DFT results

| compound | symmetry | theory | reflectance (450 nm) [%] | reflectance (550 nm) [%] | reflectance (633 nm) [%] | reflectance (650 nm) [%] |
|---|---|---|---|---|---|---|
| ZrCuGeP | P4/nmm | DFT (r2SCAN) | 46 | 48 | 50 | 50 |
| PdIn6Ge2 | #189 | DFT (r2SCAN) | 78 | 78 | 77 | 77 |